Compound  Space group  System  Theory  Remark  Result
oxygen interstitial (O_i) in amorphous In-Ga oxide with In:Ga = 1:1  -  site where the defect resides as a peroxide in charge state 0, first O coordinated by In (2.26, 2.31, 2.41 Å), second O by In (2.16, 2.30 Å), Fermi level at the conduction band minimum, relative to ½O2  DFT (r2SCAN)  a learned potential made the glass; not checked against measurements, and a related check on crystals missed; a single hole may be bound too weakly; one site in one model; a lower form of another sort isn't counted  formation energy in charge state -1 0.12 eV
H* on Si-terminated NiSi2(111) with CH3* preadsorbed at a coverage of 3.5 nm⁻²  -  cell cross-section 1.15 nm^2  optB88-vdW//rev-vdW-DF2  the same calculation in rev-vdW-DF2 missed its lab check on clean surfaces  ΔEf (vs. H2(g)) -0.27 eV; ΔΔE_ads vs. clean surface (positive = weaker binding) 0.03 eV
CH3CCHCCH adsorbed on the Al-terminated Ni2Al3(10-11) surface  -  -  r2SCAN+rVV10//rev-vdW-DF2  the same calculation in rev-vdW-DF2 missed its lab check  formation energy ΔEf with respect to gaseous CH4 and H2 5.22 eV
SiH2CH3(ads) on (Ni,Si)-terminated NiSi(111) with PF3(ads) already present at 2.6 nm⁻²  -  cell cross-section 1.16 nm^2  r2SCAN+rVV10//rev-vdW-DF2  the same calculation in rev-vdW-DF2 missed its lab check on clean surfaces; the layer rearranges into a higher form than its reference, and a lower one may exist  ΔEf (vs. CH4(g), SiH4(g), H2(g)) -0.50 eV; ΔΔE_ads vs. clean surface (positive = weaker binding) 0.31 eV
interstitial Li near the interface of HfO2/SiO2 on Si(001) (model 2)  -  2.3 Å into the amorphous SiO2 from interface 3, the second interface of SiO2 with HfO2, bonded to 2 O at charge +1, Fermi level at the VBM of Si, against bcc Li  HISS  one site in one model; a hybrid's energy for a metal is a doubtful reference; not checked against measurements  defect formation energy in charge state +1 -2.45 eV
AlOs  Pm-3m, #221  neutral missing osmium atom  optB86b-vdW on r2SCAN geometries  not checked against measurements  E_f (bulk Os reference) 1.36 eV
SiF2I adsorbate on the Si termination of HfSi(210) (axis convention b < c < a)  -  -  RPBE//rev-vdW-DF2  the same calculation in rev-vdW-DF2 missed its lab check  ΔE_form (ref. HF(g), SiH4(g), HI(g), H2(g)) -3.63 eV
Ti(CH3C(CH3)O) adsorbed on Si/Ti-terminated Ti5Si3(0001)  -  -  r2SCAN+rVV10//rev-vdW-DF2  the same calculation in rev-vdW-DF2 missed its lab check; run without spin, with rev-vdW-DF2's change with spin added  ΔE_form (ref. Ti(s), CH4(g), H2O(g), H2(g)) 0.27 eV
SiCl3 adsorbed on Ni-terminated δ-Ni2Si(100) (axes b < a < c) precovered with 1.9 PF3 per nm²  -  cell cross-section 1.05 nm^2  RPBE//rev-vdW-DF2  the same calculation in rev-vdW-DF2 missed its lab check on clean surfaces  ΔEf (vs. HCl(g), SiH4(g), H2(g)) -2.55 eV; ΔΔE_ads vs. clean surface (positive = weaker binding) 0.25 eV
Rh(Me-amd) adsorbed on Si-terminated MnP-type RhSi(011) (axes b < a < c) precovered with 15.2 Si per nm²  -  1.58 nm² cell, Me-amd: N,N'-dimethylacetamidinate  rev-vdW-DF2  this method missed its lab check on clean surfaces  ΔE_form (ref. Rh(s), CH4(g), NH3(g), H2(g)) 1.88 eV; ΔΔE_ads vs. clean surface (positive = weaker binding) -1.13 eV
C_ad on the Si-terminated TaSi2(10-12) slab already carrying 5.9 O adatoms per nm²  -  cell cross-section 1.53 nm^2  RPBE//rev-vdW-DF2  the same calculation in rev-vdW-DF2 missed its lab check on clean surfaces; the surface itself rearranges  formation energy ΔEf with respect to gaseous CH4 and H2 1.85 eV; ΔΔE_ads vs. clean surface (positive = weaker binding) -0.41 eV
Ir(CH2CHCH2)(CH2CCH2) adsorbed on Si-terminated IrSi(011) (b < a < c) precovered with 15.3 Si nm⁻²  -  cell cross-section 1.57 nm^2  optB88-vdW//rev-vdW-DF2  the same calculation in rev-vdW-DF2 missed its lab check on clean surfaces; the surface itself rearranges; the layer is metastable  E_f [reference phases: Ir(s), CH4(g), H2(g)] 4.12 eV